Relaxed structures from a DFT study of the Ga vacancy at the perfect basal screw dislocation in GaN (P63mc)

They can include metastable forms and reference structures, such as a clean host or a free molecule. Learned potentials proposed many of the starting structures, and made any amorphous part.

The defect in the perfect supercell (Ga287N288, charge +3), relaxed in r2SCAN:
575
Lattice="16.5425 -15.5511 0 16.5425 15.5511 0 0 0 12.7345" pbc="T T T"
Ga 14.695 -12.94 0.021
Ga 12.867 -10.365 -0.001
N 12.873 -8.417 -0.001
Ga 9.205 -7.789 0
Ga 14.71 -7.775 0
N 9.2 -5.83 0
N 14.711 -5.825 -0.001
N 20.22 -5.823 -0.001
N 25.73 -5.825 0
Ga 7.374 -5.206 0.003
Ga 12.877 -5.189 0
Ga 18.383 -5.18 -0.001
Ga 23.891 -5.182 0
N 7.355 -3.24 0.002
N 12.871 -3.236 0
N 18.383 -3.23 -0.001
N 23.894 -3.231 0
N 29.405 -3.239 0.002
Ga 3.676 -3.066 0.012
Ga 9.211 -2.604 0.001
Ga 14.713 -2.595 0
Ga 20.22 -2.59 0
Ga 25.728 -2.595 0.001
N 31.239 -0.655 0.012
N 9.186 -0.647 -0.001
N 14.707 -0.642 0
N 20.221 -0.637 0
N 25.735 -0.642 0.001
Ga 7.38 0.018 0.002
Ga 12.876 -0.006 0
Ga 18.383 -0.002 0
Ga 23.893 -0.002 0
Ga 29.373 0 0.018
N 12.863 1.947 0
N 18.382 1.955 0
N 23.899 1.953 0
Ga 9.209 2.597 0
Ga 14.705 2.584 0
Ga 20.22 2.587 0
Ga 25.735 2.586 0
N 9.186 4.541 -0.001
N 14.698 4.539 0
N 20.22 4.55 0.001
N 25.74 4.54 0
Ga 7.358 5.2 0
Ga 12.861 5.175 0.001
Ga 18.38 5.173 0.002
Ga 23.903 5.17 0.001
N 12.857 7.129 0.001
N 18.381 7.146 0.002
N 23.905 7.13 0.001
Ga 20.225 7.748 0.004
Ga 9.188 7.777 0
Ga 14.692 7.754 0.006
N 14.694 9.716 0.007
N 20.226 9.757 0.005
Ga 18.341 10.248 0.031
Ga 12.848 10.355 0.005
N 18.363 12.264 0.03
Ga 14.685 12.941 0.025
N 15.62 -13.606 1.589
Ga 17.462 -12.991 1.562
N 11.954 -11.011 1.59
N 17.464 -11.022 1.587
Ga 15.63 -10.367 1.592
Ga 21.135 -10.361 1.585
N 10.118 -8.42 1.592
N 15.629 -8.419 1.589
N 21.136 -8.419 1.588
Ga 11.957 -7.781 1.592
Ga 17.465 -7.775 1.587
Ga 22.973 -7.77 1.591
N 6.454 -5.836 1.597
N 11.956 -5.828 1.591
N 17.467 -5.826 1.589
N 22.974 -5.823 1.591
Ga 10.125 -5.196 1.593
Ga 15.63 -5.185 1.591
Ga 21.137 -5.18 1.591
Ga 26.643 -5.188 1.594
N 4.61 -3.247 1.616
N 10.113 -3.239 1.591
N 15.627 -3.233 1.591
N 21.138 -3.23 1.591
N 26.649 -3.236 1.593
Ga 6.461 -2.622 1.596
Ga 11.96 -2.6 1.592
Ga 17.466 -2.592 1.591
Ga 22.974 -2.592 1.592
Ga 28.479 -2.603 1.599
N 0.882 -0.682 1.616
N 6.438 -0.659 1.58
N 11.949 -0.647 1.59
N 17.464 -0.639 1.591
N 22.978 -0.639 1.592
N 28.485 -0.649 1.6
Ga 10.126 -0.005 1.589
Ga 15.628 -0.004 1.592
Ga 21.139 -0.002 1.592
Ga 26.642 -0.004 1.596
Ga 32.183 0.001 1.596
N 10.106 1.945 1.592
N 26.656 1.948 1.591
N 4.597 1.951 1.588
N 15.622 1.951 1.592
N 21.14 1.954 1.591
Ga 6.462 2.624 1.585
Ga 11.953 2.586 1.593
Ga 17.462 2.585 1.592
Ga 22.978 2.586 1.592
Ga 28.487 2.59 1.595
N 6.432 4.549 1.589
N 11.941 4.537 1.592
N 17.459 4.545 1.592
N 22.98 4.544 1.593
Ga 10.109 5.183 1.593
Ga 15.616 5.166 1.594
Ga 21.142 5.171 1.594
Ga 26.658 5.177 1.592
N 10.103 7.132 1.592
N 15.613 7.123 1.596
N 21.143 7.141 1.595
Ga 17.447 7.735 1.609
Ga 22.994 7.747 1.596
Ga 11.94 7.767 1.595
N 11.941 9.721 1.595
N 17.443 9.697 1.617
Ga 15.602 10.346 1.605
Ga 21.169 10.284 1.639
N 15.619 12.296 1.594
Ga 17.437 12.97 1.624
Ga 4.764 0.117 1.899
Ga 1.81 0.004 3.129
N 18.379 -13.607 3.174
Ga 14.702 -12.961 3.181
N 14.71 -11.013 3.181
N 20.22 -11.005 3.18
Ga 12.871 -10.37 3.183
Ga 18.372 -10.364 3.173
N 12.874 -8.42 3.183
N 18.383 -8.419 3.18
N 23.89 -8.416 3.183
Ga 9.203 -7.788 3.185
Ga 14.711 -7.777 3.181
Ga 20.218 -7.771 3.18
N 9.201 -5.83 3.185
N 14.711 -5.826 3.182
N 20.221 -5.824 3.182
N 25.729 -5.826 3.185
Ga 7.374 -5.203 3.195
Ga 12.877 -5.19 3.183
Ga 18.383 -5.182 3.181
Ga 23.891 -5.183 3.184
N 7.356 -3.239 3.186
N 12.87 -3.236 3.183
N 18.383 -3.231 3.182
N 23.894 -3.232 3.184
N 29.407 -3.24 3.186
Ga 3.662 -2.624 3.205
Ga 9.209 -2.611 3.186
Ga 14.712 -2.596 3.183
Ga 20.22 -2.591 3.183
Ga 25.728 -2.596 3.186
N 3.665 -0.664 3.188
N 9.202 -0.654 3.182
N 14.707 -0.643 3.183
N 20.221 -0.638 3.183
N 25.733 -0.643 3.187
N 31.24 -0.648 3.182
Ga 7.403 -0.001 3.217
Ga 12.874 -0.007 3.183
Ga 18.383 -0.002 3.183
Ga 23.893 -0.003 3.185
Ga 29.404 -0.003 3.188
N 7.346 1.942 3.178
N 12.863 1.946 3.184
N 29.411 1.947 3.183
N 18.381 1.953 3.184
N 23.898 1.951 3.184
Ga 3.646 2.619 3.2
Ga 9.2 2.593 3.184
Ga 14.705 2.583 3.185
Ga 20.221 2.584 3.184
Ga 25.735 2.586 3.184
N 9.185 4.538 3.183
N 14.699 4.537 3.186
N 20.221 4.543 3.185
N 25.74 4.54 3.183
Ga 7.354 5.192 3.187
Ga 12.862 5.174 3.185
Ga 18.38 5.163 3.189
Ga 23.902 5.17 3.186
N 12.858 7.128 3.185
N 18.38 7.123 3.192
N 23.904 7.129 3.188
Ga 20.216 7.744 3.196
Ga 9.186 7.775 3.184
Ga 14.693 7.759 3.19
N 14.695 9.715 3.191
N 20.214 9.711 3.199
Ga 18.372 10.341 3.198
Ga 12.855 10.357 3.188
N 18.384 12.297 3.187
Ga 14.693 12.952 3.187
N 15.626 -13.609 4.772
Ga 17.452 -12.957 4.761
N 11.954 -11.012 4.774
N 17.466 -11.013 4.771
Ga 15.625 -10.365 4.77
Ga 21.14 -10.356 4.772
N 10.118 -8.421 4.776
N 15.629 -8.418 4.773
N 21.137 -8.415 4.773
Ga 11.957 -7.782 4.774
Ga 17.464 -7.771 4.77
Ga 22.974 -7.77 4.774
N 6.438 -5.831 4.777
N 11.957 -5.829 4.775
N 17.466 -5.823 4.773
N 22.975 -5.823 4.775
Ga 10.125 -5.197 4.777
Ga 15.63 -5.184 4.773
Ga 21.137 -5.18 4.773
Ga 26.645 -5.188 4.777
N 4.599 -3.242 4.778
N 10.115 -3.24 4.777
N 15.627 -3.233 4.774
N 21.138 -3.23 4.775
N 26.651 -3.236 4.777
Ga 6.442 -2.61 4.779
Ga 11.96 -2.601 4.775
Ga 17.466 -2.592 4.774
Ga 22.975 -2.592 4.776
Ga 28.483 -2.599 4.777
N 0.924 -0.649 4.766
N 6.428 -0.649 4.774
N 11.952 -0.647 4.775
N 17.464 -0.639 4.775
N 22.978 -0.64 4.776
N 28.492 -0.646 4.779
Ga 4.599 -0.001 4.813
Ga 10.129 -0.006 4.779
Ga 15.628 -0.006 4.775
Ga 21.139 -0.003 4.776
Ga 26.65 -0.004 4.777
Ga 32.159 -0.008 4.766
N 4.59 1.941 4.769
N 10.105 1.943 4.774
N 15.622 1.948 4.776
N 26.656 1.948 4.776
N 21.14 1.952 4.776
Ga 6.435 2.598 4.775
Ga 11.95 2.586 4.775
Ga 17.461 2.582 4.777
Ga 22.979 2.584 4.776
Ga 28.489 2.588 4.773
N 6.43 4.539 4.773
N 11.941 4.537 4.776
N 17.458 4.539 4.778
N 22.981 4.54 4.777
Ga 10.108 5.181 4.776
Ga 15.619 5.17 4.777
Ga 21.143 5.168 4.779
Ga 26.658 5.176 4.775
N 10.103 7.131 4.775
N 15.619 7.128 4.778
N 21.143 7.129 4.78
Ga 11.939 7.768 4.777
Ga 17.454 7.755 4.781
Ga 22.984 7.758 4.778
N 11.941 9.721 4.778
N 17.455 9.716 4.782
Ga 21.147 10.344 4.786
Ga 15.613 10.353 4.778
N 15.624 12.31 4.777
Ga 17.452 12.948 4.774
Ga 1.825 0.005 6.332
N 18.38 -13.605 6.363
Ga 14.698 -12.956 6.355
N 14.71 -11.01 6.364
N 20.22 -11.009 6.364
Ga 12.869 -10.369 6.364
Ga 18.381 -10.354 6.356
N 12.874 -8.419 6.366
N 18.384 -8.413 6.363
N 23.89 -8.418 6.366
Ga 9.201 -7.788 6.367
Ga 14.71 -7.774 6.363
Ga 20.219 -7.765 6.363
N 9.198 -5.83 6.367
N 14.712 -5.824 6.365
N 20.221 -5.82 6.366
N 25.729 -5.826 6.368
Ga 7.367 -5.202 6.366
Ga 12.877 -5.189 6.366
Ga 18.383 -5.179 6.364
Ga 23.892 -5.182 6.366
N 7.356 -3.24 6.367
N 12.871 -3.236 6.367
N 18.383 -3.229 6.366
N 23.895 -3.231 6.367
N 29.41 -3.238 6.369
Ga 3.672 -2.621 6.366
Ga 9.204 -2.605 6.367
Ga 14.712 -2.596 6.366
Ga 20.22 -2.591 6.367
Ga 25.73 -2.595 6.367
N 3.662 -0.659 6.37
N 9.194 -0.649 6.366
N 14.708 -0.643 6.367
N 20.221 -0.638 6.368
N 25.736 -0.643 6.369
N 31.257 -0.647 6.373
Ga 7.374 -0.003 6.361
Ga 12.876 -0.006 6.367
Ga 18.383 -0.004 6.367
Ga 23.895 -0.004 6.368
Ga 29.406 -0.004 6.363
N 7.347 1.943 6.365
N 12.863 1.946 6.367
N 23.899 1.95 6.368
N 29.413 1.946 6.366
N 18.381 1.951 6.368
Ga 3.669 2.605 6.359
Ga 9.195 2.591 6.365
Ga 14.705 2.584 6.367
Ga 20.22 2.583 6.368
Ga 25.735 2.586 6.367
N 9.185 4.538 6.367
N 14.699 4.539 6.368
N 20.219 4.541 6.368
N 25.739 4.54 6.367
Ga 7.354 5.188 6.364
Ga 12.863 5.176 6.367
Ga 18.38 5.169 6.368
Ga 23.902 5.172 6.367
N 12.86 7.13 6.368
N 18.381 7.13 6.37
N 23.902 7.131 6.368
Ga 9.186 7.774 6.367
Ga 14.695 7.762 6.367
Ga 20.219 7.755 6.368
N 14.699 9.721 6.37
N 20.216 9.721 6.37
Ga 18.376 10.348 6.364
Ga 12.857 10.358 6.367
N 18.378 12.312 6.374
Ga 14.695 12.95 6.363
Ga 17.441 -12.927 7.93
Ga 21.142 -10.348 7.949
Ga 4.631 0.005 7.891
Ga 21.151 10.343 7.946
Ga 17.446 12.939 7.948
N 15.625 -13.598 7.956
N 11.954 -11.011 7.957
N 17.465 -10.998 7.951
Ga 15.621 -10.354 7.951
N 10.118 -8.42 7.958
N 15.628 -8.412 7.956
N 21.137 -8.41 7.956
Ga 11.957 -7.78 7.957
Ga 17.464 -7.766 7.954
Ga 22.975 -7.767 7.956
N 6.439 -5.829 7.959
N 11.956 -5.827 7.958
N 17.466 -5.82 7.957
N 22.975 -5.821 7.958
Ga 10.124 -5.196 7.956
Ga 15.629 -5.182 7.957
Ga 21.138 -5.178 7.958
Ga 26.644 -5.188 7.958
N 4.598 -3.24 7.962
N 10.114 -3.24 7.958
N 15.627 -3.231 7.958
N 21.139 -3.229 7.959
N 26.652 -3.235 7.96
Ga 6.448 -2.614 7.955
Ga 11.96 -2.6 7.958
Ga 17.466 -2.592 7.959
Ga 22.975 -2.591 7.959
Ga 28.483 -2.601 7.957
N 0.918 -0.651 7.979
N 6.439 -0.651 7.96
N 11.952 -0.647 7.958
N 17.464 -0.639 7.96
N 22.978 -0.639 7.96
N 28.497 -0.647 7.958
Ga 10.129 -0.006 7.952
Ga 15.628 -0.004 7.959
Ga 21.139 -0.002 7.959
Ga 26.648 -0.004 7.958
Ga 32.151 0.014 7.952
N 4.592 1.943 7.959
N 10.105 1.944 7.957
N 26.657 1.947 7.959
N 15.622 1.95 7.959
N 21.14 1.953 7.96
Ga 6.442 2.602 7.953
Ga 11.951 2.587 7.958
Ga 17.462 2.584 7.959
Ga 22.979 2.584 7.959
Ga 28.488 2.59 7.954
N 6.43 4.541 7.958
N 11.941 4.538 7.959
N 17.459 4.542 7.96
N 22.98 4.541 7.959
Ga 10.108 5.182 7.957
Ga 15.619 5.171 7.959
Ga 21.143 5.168 7.957
Ga 26.657 5.177 7.957
N 10.103 7.132 7.959
N 15.618 7.131 7.96
N 21.144 7.131 7.957
Ga 11.94 7.768 7.958
Ga 17.454 7.754 7.954
Ga 22.986 7.758 7.957
N 11.942 9.723 7.959
N 17.456 9.722 7.958
Ga 15.61 10.351 7.956
N 15.623 12.315 7.965
Ga 1.935 0.101 9.377
N 18.38 -13.579 9.538
Ga 14.693 -12.936 9.532
N 14.708 -11.002 9.546
N 20.219 -10.991 9.546
Ga 12.865 -10.364 9.548
Ga 18.373 -10.345 9.544
N 12.873 -8.416 9.549
N 18.383 -8.407 9.546
N 23.891 -8.413 9.549
Ga 9.204 -7.788 9.549
Ga 14.71 -7.771 9.549
Ga 20.22 -7.766 9.549
N 14.711 -5.823 9.549
N 20.221 -5.82 9.55
Ga 7.374 -5.203 9.542
Ga 12.876 -5.188 9.55
Ga 18.383 -5.18 9.55
Ga 3.683 -2.628 9.537
Ga 9.21 -2.611 9.549
N 3.677 -0.66 9.546
Ga 7.41 0.002 9.517
Ga 29.382 0 9.545
N 29.415 1.946 9.549
Ga 3.672 2.647 9.526
Ga 9.204 2.595 9.548
N 9.185 4.54 9.55
Ga 7.356 5.196 9.544
Ga 18.379 5.169 9.55
Ga 23.902 5.171 9.549
N 23.904 7.131 9.549
Ga 20.221 7.742 9.543
Ga 9.187 7.777 9.55
Ga 14.692 7.757 9.547
N 14.694 9.722 9.548
N 20.219 9.717 9.54
Ga 18.382 10.313 9.534
Ga 12.849 10.358 9.55
Ga 14.691 12.946 9.543
N 9.201 -5.829 9.55
N 25.73 -5.825 9.551
Ga 23.891 -5.181 9.55
N 7.355 -3.239 9.552
N 12.87 -3.235 9.55
N 18.383 -3.23 9.55
N 23.895 -3.231 9.551
N 29.411 -3.235 9.555
Ga 14.712 -2.595 9.55
Ga 20.22 -2.59 9.551
Ga 25.729 -2.595 9.551
N 9.204 -0.654 9.552
N 14.707 -0.642 9.551
N 20.221 -0.637 9.551
N 25.737 -0.642 9.551
N 31.27 -0.647 9.561
Ga 12.875 -0.006 9.551
Ga 18.383 -0.001 9.551
Ga 23.894 -0.003 9.551
N 7.348 1.943 9.552
N 12.864 1.947 9.55
N 18.381 1.955 9.552
N 23.899 1.952 9.551
Ga 14.705 2.585 9.55
Ga 20.22 2.586 9.551
Ga 25.735 2.586 9.55
N 14.699 4.541 9.551
N 20.22 4.547 9.552
N 25.74 4.54 9.55
Ga 12.861 5.176 9.55
N 12.859 7.13 9.551
N 18.379 7.136 9.55
N 18.386 12.323 9.556
Ga 4.777 0.131 10.844
N 15.62 -13.589 11.136
N 11.955 -11.01 11.141
N 17.458 -11 11.126
Ga 15.621 -10.355 11.139
Ga 21.138 -10.354 11.148
N 10.118 -8.42 11.142
N 15.627 -8.412 11.14
N 21.137 -8.415 11.141
Ga 11.957 -7.779 11.142
Ga 17.465 -7.771 11.143
Ga 22.974 -7.768 11.141
N 6.451 -5.833 11.141
N 11.956 -5.827 11.142
N 17.466 -5.823 11.142
N 22.975 -5.822 11.142
Ga 10.124 -5.196 11.142
Ga 15.63 -5.183 11.142
Ga 21.137 -5.179 11.142
Ga 26.643 -5.187 11.143
N 4.604 -3.239 11.131
N 10.113 -3.239 11.144
N 15.627 -3.232 11.142
N 21.139 -3.229 11.142
N 26.651 -3.234 11.143
Ga 6.464 -2.623 11.145
Ga 11.96 -2.6 11.143
Ga 17.466 -2.591 11.142
Ga 22.975 -2.591 11.143
Ga 28.48 -2.599 11.146
N 11.95 -0.646 11.143
N 17.464 -0.638 11.143
N 22.978 -0.638 11.143
N 28.495 -0.644 11.144
Ga 10.127 -0.004 11.145
Ga 15.628 -0.004 11.142
Ga 21.139 -0.001 11.143
Ga 26.644 -0.003 11.143
N 10.107 1.946 11.141
N 26.658 1.948 11.142
N 4.601 1.962 11.131
N 15.623 1.952 11.142
N 21.14 1.956 11.143
Ga 6.471 2.63 11.146
Ga 11.953 2.587 11.142
Ga 17.462 2.587 11.143
Ga 22.978 2.586 11.142
Ga 28.488 2.592 11.142
N 11.941 4.539 11.142
N 17.459 4.548 11.144
N 22.98 4.545 11.142
N 6.434 4.553 11.14
Ga 10.109 5.184 11.141
Ga 15.617 5.17 11.143
Ga 21.142 5.172 11.143
Ga 26.657 5.177 11.142
N 10.103 7.133 11.142
N 15.616 7.133 11.144
N 21.143 7.143 11.144
Ga 17.45 7.744 11.138
Ga 22.995 7.748 11.142
Ga 11.94 7.768 11.143
N 11.943 9.723 11.144
N 17.45 9.73 11.137
Ga 15.584 10.319 11.145
Ga 21.167 10.285 11.11
Ga 17.458 -12.94 11.153
N 6.439 -0.659 11.152
Ga 31.966 0.08 11.17
N 15.614 12.319 11.151
Ga 17.455 12.684 11.16
N 1.059 -0.513 11.427
N 1.779 -0.21 12.314
N 18.365 -13.562 12.7
N 14.709 -11.004 12.73
N 20.226 -11.031 12.73
Ga 18.379 -10.376 12.732
N 18.385 -8.425 12.73
N 23.892 -8.412 12.733
Ga 20.216 -7.769 12.733
N 29.413 1.947 12.733
N 7.353 1.952 12.732
Ga 3.628 2.568 12.73
